Computed values

Mo3 Nb1 S1 Se7 in P3m1, #156 by HSE06 => calculated energy band gap 0.00 eV
C10Cl8 in P21/c by DD-r2SCANH => calculated energy band gap 4.18 eV